Calculations on the (110) surface of Pd2AuCu3 in P4/mmm (8.6 Å film) with r²SCAN+rVV10 yield a work function Φ of 5.07 eV. Calculations on a (11-20) slab of hexagonal UCuGa in P6_3/mmc, hexagonal (9.1 Å thick layer) with PBEsol yield a work function Φ of 3.94 eV. With vdW-DF-C09, we obtain for a slab cut parallel to the (101) plane of MgSc4Ag (slab thickness of about 13 Å) a work function Φ of 2.58 eV. With PBEsol, we obtain for a (10-10) slab of hexagonal MoPt5 in P-62m, hexagonal (4.1 Å thick layer) a work function Φ of 5.52 eV. With WC, we obtain for the (110) surface of La2AgCu in Pmc21 (11.0 Å film) a work function Φ of 3.26 eV. With r²SCAN+SOC, we obtain for a (110) slab of monoclinic MoRu2 in C2/m, monoclinic (10.5 Å thick layer) a work function Φ of 4.12 eV. With MVS, we obtain for a (10-10) slab of hexagonal ScAl2 in P6_3/mmc, hexagonal (9.2 Å thick layer) a work function Φ of 3.76 eV. With r2SCAN, we obtain for a (10-11) slab of D019 Fe3Ge (15.1 Å thick layer) (remark: doubtful) a work function Φ of 4.05 eV. Calculations on a (110) slab of cubic InNiGe in F-43m, cubic (4.2 Å thick layer) with r2SCAN yield a work function Φ of 4.49 eV. With PBEsol, we obtain for the (100) surface of Ni7Ge2Si in I4/mmm (5.4 Å film) a work function Φ of 4.67 eV. With HSE06, we obtain for a (111) slab of cubic Ni6In2N in Fm-3m, cubic (17.3 Å thick layer) a work function Φ of 4.89 eV. Calculations on a (100) slab of tetragonal CrN in I4/m, tetragonal (11.2 Å thick layer) with PBEsol yield a work function Φ of 4.48 eV.